Simulation summary

Formula  Space group  Case  Functional  Remark  Result
SnSi₄CGe₄  I-4m2  Snᵢ (q = 0) center, 50-atom supercell, referenced to the pure elements  BLYP  doubtful: it includes the strain energy of another functional's geometry  defect formation enthalpy ΔHf 5.33 eV
(001) Mo₂IrNiGe₂ surface  P-4m2  12.6 Å thick  r²SCAN  -  density of states within about 0.2 eV of the Fermi energy 0.638 states/eV per atom; spin polarization near EF 4.10 %; largest local spin magnetic moment μ_spin 0.921 μB
BaSi₂  P4₃32  Baᵢ (q = 0) center, 24-atom simulation cell  r²SCAN  -  maximum host-atom displacement 3.116 Å
(10-11) Sr₃Bi₂ surface  R-3c  10.4 Å thick  r²SCAN  -  CBM depth below vacuum 2.60 eV
In₂STe₂  Fdd2  -  HSEsol  -  calculated widest band gap in the vicinity of the Fermi level 1.791 eV; calculated gap between the highest occupied and lowest unoccupied levels 1.791 eV
(11-20) LiBa₂CuP₂ surface  P-6m2  8.6 Å thick  DFT-LDA  -  CBM depth below vacuum 2.43 eV
VPtGa  Cmcm  W_V center, 1/8 substitution  r²SCAN  -  density of states within about 0.4 eV of the Fermi energy 0.611 states/eV per atom; spin polarization near EF 2.96 %; net magnetic moment of the simulation cell (spin only) 0.788 μB; largest local spin magnetic moment μ_spin 2.171 μB
ZrSeTe  -  V_Te (q = 0) center in a sheet, 36-atom simulation cell  r²SCAN  -  vacuum work function 4.81 eV